First-principles data

Q: What does DFT-PBEsol give for MnHgSSe (space group P3m1)?
A: The largest spin moment on one atom is 4.250 μB.

Task: estimate the DFT-PBE result for potassium cobalt phosphide (K2CoP2) (space group Cmcm, No. 63).
Answer: largest spin moment on one atom 0.820 μB

Task: estimate the DFT-r2SCAN result for strontium manganese vanadium oxide (SrMn3V4O12) (space group C2/m, No. 12).
Answer: largest spin moment on one atom 4.370 μB

Task: estimate the PBE+U result for cesium lithium manganese oxide (CsLiMnO3) (space group Cmcm, No. 63).
Answer: largest spin moment on one atom 2.960 μB

Task: estimate the r²SCAN+rVV10 result for manganese chloride (MnCl2) (space group C2/m, No. 12).
Answer: largest spin moment on one atom 4.459 μB

Task: estimate the DFT-r2SCAN result for potassium magnesium nickel fluoride (K4MgNi3F12) (space group Im-3m, No. 229).
Answer: largest spin moment on one atom 1.760 μB

Task: estimate the DFT-PBEsol result for Fe2BiAsO6 (space group R3) (spins alternating (10-11) planes).
Answer: largest spin moment on one atom 3.650 μB

Task: estimate the DFT-PBE result for La2NiHfO6 (space group P4/mmm) (remark: doubtful).
Answer: largest spin moment on one atom 0.553 μB

Task: estimate the DFT-r2SCAN result for LiLaMnO4 (space group P4/nmm).
Answer: largest spin moment on one atom 2.820 μB

Q: What does DFT-HSE06 give for CrNiSe2 (space group P-3m1) (at 5 GPa)?
A: The largest spin moment on one atom is 3.163 μB.

Q: What does HSE03 give for hafnium vanadium sulfide (Hf3VS8) (space group P-3m1, No. 164)?
A: The largest spin moment on one atom is 1.125 μB.

Q: What does DFT-PBEsol give for CoCuYBaO5 (space group P4mm, No. 99) (uniaxial [100] strain of +2%)?
A: The largest spin moment on one atom is 0.181 μB and the uniaxial stress, positive in tension is 3.850 GPa.